{"formula": "gaseous NbI5", "case": "10 Pa in 100 Pa N2", "xc": "unimolecular rate theory on CCSD(T)//PBE0-D3(BJ)", "remark": "the same calculation in ωB97M-V missed its lab check on main-group rates", "log10 of the upper limit to the total single-step unimolecular decomposition rate in s⁻¹ at 100 °C": -2.0, "log10 of the upper limit to the total single-step unimolecular decomposition rate in s⁻¹ at 200 °C": 1.1, "log10 of the upper limit to the total single-step unimolecular decomposition rate in s⁻¹ at 300 °C": 2.9, "log10 of the upper limit to the total single-step unimolecular decomposition rate in s⁻¹ at 400 °C": 4.0, "temperature for an upper-limit total one-step unimolecular decomposition rate of 0.01 s⁻¹ [°C]": 100}
{"formula": "adsorbate-free Mo (110) facet", "case": "C atom (bonded to H, 2 C and Ru, and to Mo of the surface; C-C 1.42 to 1.51 Å, C-Ru 2.23 Å, C-surface Mo 2.19 Å) of intact adsorbed (benzene)(1,3-cyclohexadiene)ruthenium, surface coverage 0.89 nm⁻²", "xc": "r2SCAN ΔSCF on r2SCAN+rVV10 geometries", "remark": "its lab check passed, but had no case like this; partly dissociated, with a bond stretched by over 18%", "C 1s XPS peak position on a Fermi-referenced binding-energy scale calibrated with one measured line [eV]": 284.83}
{"formula": "fourth transition state in the aqueous cleavage of the Si-O bond of Si(OH)2F-OSiH3 (a cluster model of SiO2) by water (helped by NH4⁺)", "case": "3 further explicit waters, etchant at 1 mol/L, associative path; at this point: Si-O breaks", "xc": "ωB97M-V/SMD//B3LYP-D4", "Si(central)–O(leaving) Wiberg index": 0.23, "net atomic charge of the silicon centre from intrinsic atomic orbitals [e]": 1.94, "leaving O atom charge (IAO) [e]": -0.86}
{"formula": "cubic Al1 Os1", "sg": "Pm-3m, cubic", "case": "0.2 atomic percent excess osmium", "xc": "RPBE + dilute-defect thermodynamics", "remark": "the same calculation in r2SCAN missed its lab check on diffusion in compounds; uses lower magnetic states in which it wasn't relaxed", "Q_eff (E_f + E_m) for diffusion via Al vacancies at 300 °C [eV]": 4.36, "Q_eff (E_f + E_m) for diffusion via Os vacancies at 300 °C [eV]": 4.58, "Arrhenius activation energy of Al antisite-vacancy pair diffusion at 300 °C, including defect formation and migration [eV]": 6.38, "effective activation energy for diffusion via the Os interstitial at 300 °C (formation + migration) [eV]": 5.50}
{"formula": "the reaction Mo((CH3)3CNH)N* + H* → MoN* + (CH3)3CNH2* on Mo/N-terminated β-Mo2N(001)", "xc": "optB88-vdW//rev-vdW-DF2", "remark": "this method puts whole depositions too far uphill", "ΔE_rxn (species adsorbed separately) [eV]": 0.78}
{"formula": "disordered RuO2 layer on Ru(0001), with 3.8 OH per nm² (a model of ruthenium's native oxide)", "case": "reaction WF6 → WF5* + F* (with further changes of bonds), 1.57 nm² cell", "xc": "optB88-vdW//r2SCAN+rVV10", "remark": "r2SCAN+rVV10 missed its lab check on barriers; its electronic state is in doubt; one patch of a glass that a learned potential made", "transition-state level, with the zero of energy at the separated reactants [eV]": -0.48}
{"formula": "rutile TiO2", "sg": "P42/mnm", "case": "vacancy of O, charge +1, spin 1/2, about Cs symmetry, nucleus: O with 3 Ti at 1.87 to 2.05 Å, 2.05 Å from the atom with the most spin", "xc": "DD-PBE0 on HSE06 geometries", "remark": "the defect's images may have set the spin's place; its structure isn't quite that of the measured centre", "a_iso(¹⁷O) [MHz]": 4.56, "A_dip(¹⁷O) (A∥ = A_iso + 2A_dip) [MHz]": -1.60, "C_Q(¹⁷O) [MHz]": 1.68, "N↑ − N↓ in the atom's Voronoi cell [electrons]": 0.012}
{"formula": "hydroxylated monoclinic HfO2(-111), with 2.3 terminal OH and 2.3 bridging OH per nm²", "case": "Si atom (bonded to 3 H and N; one of 2 alike) of intact adsorbed trisilylamine, coverage 0.76 per nm²", "xc": "PBEsol ΔSCF on r2SCAN+rVV10 geometries", "remark": "not checked against measurements", "Si 2p3/2 core-electron binding energy shift (ΔCEBE) relative to Si attached to 3 H and N in an isolated SiH3(NSi2H6) molecule [eV]": -1.67}
{"formula": "electron-impact ion-pair formation from gas-phase Nb(SH) giving Nb⁺ + SH⁻", "xc": "ωB97M-V//ωB97X-D3(BJ)", "remark": "not checked against measurements; an atom's spin-orbit lowering may be too small", "0 K thermochemical threshold energy [eV]": 7.84}
{"formula": "pseudomorphic Os on Au(110)", "xc": "r2SCAN+rVV10", "remark": "this method missed its lab check on wetting; includes a change of the substrate itself", "energy cost per film atom of growing monolayer 1 from strain-free bulk metal (negative when wetting is favoured) [eV]": 3.14, "incremental formation energy per atom of layer 2 vs. unstrained bulk metal [eV]": 0.05, "Δγ for the first monolayer, bulk-metal reference [J m-2]": 4.24, "−E_ads per atom for the first monolayer, relative to free atoms (positive = bound) [eV]": 5.42, "energy per film atom to move the first monolayer from on top of the substrate to just below its top layer [eV]": -0.66}
{"formula": "initially clean Ru(0001) after adsorption of 4.0 F atoms per nm²", "case": "0.76 nm² supercell", "xc": "r2SCAN+rVV10", "remark": "this method missed its lab check on level shifts", "Φ [eV]": 5.64, "ΔΦ relative to the unmodified surface [eV]": 0.56}
{"formula": "alpha-quartz SiO2", "sg": "P3221", "case": "interstitial O next to interstitial O, charge +1, spin 1/2, about C2 symmetry, nucleus: Si with 4 O at 1.59 to 1.64 Å, 2.83 Å from the atom with the most spin, mean of 2 alike", "xc": "PBEsol on HSE06 geometries", "remark": "the isotropic part lacks core polarization", "²⁹Si a_iso [MHz]": -0.23, "b(²⁹Si) (A∥ = a + 2b) [MHz]": -0.58}
{"formula": "monoclinic ZrO2", "sg": "P21/c", "case": "Cr on Zr's site, in its lowest form at each charge", "xc": "DD-r2SCAN", "remark": "the supercell may bias an open shell's anisotropy; not checked against measurements", "min eig(P_ij), elastic dipole tensor, q = -1, E_F − E_VBM = 0 (positive for expansion) [eV]": -11.0, "intermediate principal double-force moment of the defect (elastic dipole, positive = expansive), charge -1, Fermi level at the top of the valence band [eV]": -2.9, "most positive principal value of the elastic dipole tensor for charge state -1, Fermi level pinned at the VBM (positive for an expansive defect) [eV]": 1.2}
{"formula": "borosilicate glass with four B to 15 Si (modelled as Si30B8O72)", "case": "reaction Si-O + HF → Si-F + H-O of one molecule with one Si-O bond, at one 1.63 Å bond picked as typical, with the attacked Si bonded to 4 O, and the leaving O to 2 Si at an angle of 126° to the bond", "xc": "rev-vdW-DF2 on r2SCAN+rVV10 geometries", "remark": "barely checked against measurements; the glass is a bond-switching model; probably about 0.2 eV too low, to judge by coupled cluster on molecules; the highest of 2 saddles", "reaction barrier measured from the free molecule and the empty glass [eV]": 1.03, "ΔE‡ relative to the molecule's lowest minimum beside the bond [eV]": 1.32}
{"formula": "β-Si3N4(0001) terminated with 6.0 NH2 and 6.0 NH groups per nm²", "case": "reaction N-InMe2* + NH3 + NH3 → N-InMe(NH2)* + CH4 + NH3 (co-reactant's ligand exchange; following N-H* + InMe3 → N-InMe2* + CH4; the grafted In is bonded to one N and two NH2 of the surface), 1.50 nm² supercell", "xc": "r2SCAN+rVV10", "remark": "this method missed its lab check on barriers", "activation barrier from the adsorbed state [eV]": 1.34, "ΔE‡ measured from the infinitely separated reactants [eV]": 0.56, "reverse activation energy from the adsorbed products [eV]": 1.82}
{"formula": "gas-phase dissociative electron attachment e⁻ + EtC≡CEt → CH3CHCCCH2CH3 + H⁻", "case": "parent molecule: 3-hexyne", "xc": "ωB97M-V//ωB97X-D3(BJ)", "remark": "not checked against measurements", "0 K thermochemical threshold energy [eV]": 2.93}
{"formula": "amorphous In-Ga-Zn-O (In:Ga:Zn = 2:1:2)", "case": "Ga atom (bonded to 4 O; 3.27 Å from the defect) at interstitial H (charge -1; as a hydroxyl; nearest metals Ga at 2.3 Å, In at 2.4 Å, In at 2.6 Å, Zn at 2.7 Å and In at 2.9 Å)", "xc": "r2SCAN", "remark": "such values missed their lab check; a learned potential made the glass; metals trap two of the electrons, and in HSE06 such forms are almost never as stable as charge +1; the sign means little, as η is near 1", "⁷¹Ga NMR quadrupolar coupling parameter C_Q [MHz]": -24.7, "electric field gradient asymmetry parameter": 0.91}
{"formula": "gaseous TaF2Cl2⁻", "case": "singlet, anion of: dichlorodifluorotantalum", "xc": "ωB97X-D3(BJ)", "vibrational zero-point energy [eV]": 0.157, "smallest harmonic wavenumber [cm^-1]": 35, "highest vibrational frequency in the harmonic approximation [cm^-1]": 622}
{"formula": "the gas-phase dissociative ionization e⁻ + GaMe2(NH2) → GaMe(NH2) + CH3⁺ + 2 e⁻", "xc": "r2SCAN-D4//ωB97X-D3(BJ)", "remark": "not checked against measurements", "0 K thermochemical threshold energy [eV]": 13.17}
{"formula": "dissociation of adsorbed CH3CHCHC(CH3)O into CH3CCHC(CH3)O* and H* on Al-terminated θ-CuAl2(001)", "xc": "harmonic transition-state theory on rev-vdW-DF2", "remark": "this method missed its lab check on barriers", "decadic logarithm of the forward rate coefficient in s⁻¹ at 200 °C": 2.5, "decadic logarithm of the forward rate coefficient in s⁻¹ at 300 °C": 4.3, "decadic logarithm of the forward rate coefficient in s⁻¹ at 400 °C": 5.6, "log10 of the reverse rate constant in s⁻¹ at 300 °C, per site at unit coverages": 5.4, "log10 of the reactive sticking probability at 300 °C": 0.0}
{"formula": "hexagonal cobalt (Co)", "sg": "P6_3/mmc, hexagonal", "case": "under [0001] uniaxial compressive stress", "xc": "PBEsol", "lateral strain normal to both the load axis and [2-1-10] at 0.8% axial compression [%]": 0.2, "lateral strain normal to both the load axis and [2-1-10] at 2% axial compression [%]": 0.5, "lateral strain normal to both the load axis and [2-1-10] at 4% axial compression [%]": 1.0, "lateral strain normal to both the load axis and [2-1-10] at 6% axial compression [%]": 1.6, "lateral strain normal to both the load axis and [2-1-10] at 8% axial compression [%]": 2.4, "lateral strain normal to both the load axis and [2-1-10] at 10% axial compression [%]": 3.3}
{"formula": "aqueous half-reaction [MoOCl(OH)3(H2O)]⁻ + H⁺ + e⁻ ⇌ [MoCl(OH)4(H2O)]⁻", "xc": "PBE0-D3(BJ)/SMD//B3LYP-D4 with 12 explicit outer waters", "remark": "the method's mean absolute error on like measurements is 0.19 V", "standard electrode potential vs SHE [V]": -0.21}
{"formula": "(100) silicon substrate, originally bare with buckled dimers in a p(2×2) pattern, that has taken up 16.9 × 10¹⁴ F atoms cm⁻²", "case": "recoil ejection of SiF3 from the surface, individual trajectory after a 4.183 eV surface-normal kick toward the vacuum on SiF3 as a whole, linked to the slab by 1 Si–Si bond, its Si located 0.67 Å below the uppermost atom, 1.18 nm² cell at 0 K", "xc": "r2SCAN molecular dynamics", "outward normal displacement Δz of SiF3 at 16.99 fs [Å]": 0.50, "outward normal displacement Δz of SiF3 at 39.57 fs [Å]": 1.07, "outward normal displacement Δz of SiF3 at 62.45 fs [Å]": 1.51, "outward normal displacement Δz of SiF3 at 98.41 fs [Å]": 2.00}
{"formula": "α-alumina", "sg": "R-3c, rhombohedral", "case": "Cl_O-Cl_O complex, net charge 0 e", "xc": "r2SCAN", "remark": "such values missed their lab check, which had only other elements", "Al 2p binding energy shift relative to defect-free bulk in the initial-state approximation (single atom 1.6 Å from the defect centre) [eV]": -1.72, "Al 2p binding energy shift relative to defect-free bulk in the initial-state approximation (single atom 2.6 Å from the defect centre) [eV]": 0.34, "Al 2p binding energy shift relative to defect-free bulk in the initial-state approximation (single atom 2.7 Å from the defect centre) [eV]": 0.24, "Al 2p binding energy shift relative to defect-free bulk in the initial-state approximation (single atom 3.0 Å from the defect centre) [eV]": 0.13, "Al 2p binding energy shift relative to defect-free bulk in the initial-state approximation (single atom 3.3 Å from the defect centre) [eV]": 0.30, "Al 2p binding energy shift relative to defect-free bulk in the initial-state approximation (single atom 3.6 Å from the defect centre) [eV]": 0.17}
{"formula": "gaseous methoxo(methyl)bis(methylcyclopentadienyl)zirconium (Zr(MeCp)2Me(OMe))", "case": "C atom (bonded to H, 2 C and Zr; C-C 1.42 Å, C-Zr 2.52 Å; one of 4 alike), isolated molecule", "xc": "HSE06 ΔSCF on r2SCAN+rVV10 geometries", "remark": "its lab check passed, but lacked some of these elements", "C 1s core ionization energy (vacuum-level reference, calibrated using one measured peak) [eV]": 289.80, "carbon 1s core-electron binding energy shift (ΔCEBE) from C bonded to 4 H in gaseous CH4 [eV]": -1.04}
{"formula": "Al-doped In2O3 (Ia-3, 9.5×10²⁰ cm⁻³, 3.12% of In sites substituted)", "case": "neutral dopants periodically arranged on sites of symmetry -3 with 6-fold oxygen coordination, undoped lattice constants from r2SCAN, SOC omitted", "xc": "HSE06 on r2SCAN geometries", "remark": "not checked against measurements", "calculated host bandgap before doping [eV]": 2.587}
{"formula": "polar Pca2₁ ZrO2 with cation-site fractions of 3.12% Sr and 3.12% W", "case": "fully relaxed, single Zr30SrWO64 SQS", "xc": "r2SCAN+rVV10", "remark": "not checked against measurements", "lattice parameter a [Å]": 5.283, "b [Å]": 5.074, "lattice constant c [Å]": 5.098}
{"formula": "cubic boron arsenide (BAs)", "sg": "F-43m, cubic", "case": "(111) intrinsic stacking fault, in-plane biaxial strain of −2% (negative = compressive)", "xc": "r2SCAN", "excess volume per unit fault area, ΔV/A [Å]": 0.034, "potential energy offset for electrons across the fault, cation-face side minus anion-face side [eV]": -0.044}
{"formula": "low-density amorphous InGaZnO4 (mass density 4.75 g/cm³) containing an H_i defect", "case": "charge: +1, geometry: hydroxyl, O–Ga: 1.87 Å, O–In: 2.21 Å, H to next O: 3.07 Å", "xc": "r2SCAN", "remark": "a learned potential made the glass; this method's wavenumbers just missed their lab check", "calculated harmonic O-H stretch frequency [cm^-1]": 3798, "interatomic distance of the O–H bond [Å]": 0.964, "Q_B(H) [e]": 0.60}
{"formula": "gas-phase addition reaction of MoOF4 with NH3 giving Mo(NH2)(OH)F4", "xc": "PW6B95-D3(BJ)//ωB97X-D3(BJ)", "remark": "not checked against measurements", "heat of reaction ΔH at 298 K [kJ mol⁻¹]": 55.0}
{"formula": "gas-phase reaction BHMe2 → BHMe + Me", "xc": "PBE0-D3(BJ)", "interatomic distance from boron to the carbon atom of the leaving ligand in the reactant [Å]": 1.557, "total Wiberg-Mayer bond order to the dissociating ligand": 1.06, "relaxed force constant (1/compliance constant) of the scissile bond [N/m]": 380, "net Bader charge on the leaving group in the reactant [e]": -0.67, "D_e (frozen fragment geometries) [kJ mol⁻¹]": 494}
{"formula": "intermediate in the aqueous oxidation of the In-N bond of In(OH)2(H2O)-NH2 (a cluster model of InN) by H2O2", "case": "3 further explicit waters, etchant at 1 mol/L, multistep oxidation; at this point: with the bond whole and a new group other than water on the metal", "xc": "B3LYP-D4/C-PCM", "interatomic distance r(In-N) for the bond to the departing group [Å]": 2.278}